First-principles data

With r2SCAN, we obtain for InP (indium(III) phosphide) (F$\bar{4}$3m, cubic) (uniaxial tension along [111] superimposed on a constant hydrostatic pressure of 4 GPa, other stress components relaxed, stress and strain relative to the hydrostatic state) a distance between the In-P neighbours that the load stretches most (at 12.5% tensile strain) of 2.699 Å and a distance between the In-P neighbours that the load stretches most (at 15% tensile strain) of 2.757 Å.